amorphous SiO₂ surface bearing 4.1 OH groups per nm², inhibitor layer of butylphosphonic acid (bound by BuPO3H2 + OH* → PC4H10O3* + H2O), 1.45 nm² supercell / HSE06-D3(BJ)//r²SCAN+rVV10 (remark: r2SCAN+rVV10 missed its lab check on layers' densities and losses; one patch of a glass that a learned potential made; the reference surface relaxed to a lower form; the slab has a lower form) / number of molecules per unit area at saturation (until sites run out or further molecules gain over 0.6 eV less than the first) 3.4 molecules per nm²
amorphous Si3N4 with 4.3 NH2 and 4.3 NH per nm², inhibitor layer of chlorotrimethylsilane (bound by SiMe3Cl + H* → SiC3H9* + HCl), 1.16 nm² cell / optB88-vdW//r²SCAN+rVV10 (remark: r2SCAN+rVV10 missed its lab check on layers' densities and losses; one patch of a glass that a learned potential made; the full layer is unfavourable at 200 °C and 100 Pa; the slab has a lower form; this layer may not form) / number of molecules per unit area at saturation (until sites run out or further molecules gain over 0.5 eV less than the first) 2.6 molecules per nm²
clean Mo(110), inhibitor layer of trimethoxy(phenyl)silane (bound by SiPh(OMe)3 → SiC9H13O3* + ½ H2), 1.54 nm² supercell / r²SCAN+rVV10 (remark: this method missed its lab check on layers' densities and losses) / number of molecules per unit area at saturation (until sites run out or further molecules gain over 2.0 eV less than the first) 1.3 molecules per nm²
amorphous Al₂O₃ surface bearing 7.2 OH groups per nm², inhibitor layer of octylphosphonic acid (bound by OctPO3H2 → OctPO3H2*), 1.11 nm² supercell / r²SCAN+rVV10 (remark: this method missed its lab check on layers' densities and losses; one patch of a glass that a learned potential made; some protons have moved; the slab has a lower form) / number of molecules per unit area at saturation (until sites run out or further molecules gain over 0.8 eV less than the first) 4.5 molecules per nm²
amorphous HfO₂ surface bearing 6.7 OH groups per nm², inhibitor layer of acetylacetone (enol) (bound by Hacac + OH* → C5H7O2* + H2O), 1.19 nm² supercell / rev-vdW-DF2//r²SCAN+rVV10 (remark: r2SCAN+rVV10 missed its lab check on layers' densities and losses; one patch of a glass that a learned potential made) / number of molecules per unit area at saturation (until sites run out or further molecules gain over 1.1 eV less than the first) 3.3 molecules per nm²
clean Ru(0001), inhibitor layer of thiophene (bound by thiophene → C4H4S*), 1.57 nm² supercell / RPBE//r²SCAN+rVV10 (remark: r2SCAN+rVV10 missed its lab check on layers' densities and losses; a denser layer of further products may form) / number of molecules per unit area at saturation (until sites run out or further molecules gain over 2.2 eV less than the first) 2.5 molecules per nm²
clean Cu(111), inhibitor layer of acetylacetone (enol) (bound by Hacac → C5H7O2* + ½ H2), 1.48 nm² supercell / r²SCAN+rVV10 (remark: this method missed its lab check on layers' densities and losses) / number of molecules per unit area at saturation (until sites run out or further molecules gain over 0.5 eV less than the first) 2.7 molecules per nm²
clean W(110), inhibitor layer of isopropanol (bound by iPrOH → C3H7O* + ½ H2), 1.48 nm² supercell / RPBE//r²SCAN+rVV10 (remark: r2SCAN+rVV10 missed its lab check on layers' densities and losses) / number of molecules per unit area at saturation (until sites run out or further molecules gain over 1.3 eV less than the first) 3.4 molecules per nm²
pristine TiN(100), inhibitor layer of N,N-dimethylaniline (bound by PhNMe2 → C8H10N* + ½ H2), 1.78 nm² supercell / r²SCAN+rVV10 (remark: this method missed its lab check on layers' densities and losses; its electronic state is in doubt) / number of molecules per unit area at saturation (until sites run out or further molecules gain over 0.5 eV less than the first) 2.2 molecules per nm²
clean Pt(111), inhibitor layer of butanal (bound by butanal → C4H7O* + ½ H2), 1.67 nm² supercell / rev-vdW-DF2//r²SCAN+rVV10 (remark: r2SCAN+rVV10 missed its lab check on layers' densities and losses) / number of molecules per unit area at saturation (until sites run out or further molecules gain over 0.9 eV less than the first) 5.4 molecules per nm²
bare (001) face of TiSi₂ in the C54 structure (Strukturbericht notation), inhibitor layer of ethanol (bound by EtOH → C2H5O* + H*), 1.57 nm² supercell / RPBE//r²SCAN+rVV10 (remark: r2SCAN+rVV10 missed its lab check on layers' densities and losses; the slab has a lower form) / number of molecules per unit area at saturation (until sites run out or further molecules gain over 1.2 eV less than the first) 4.5 molecules per nm²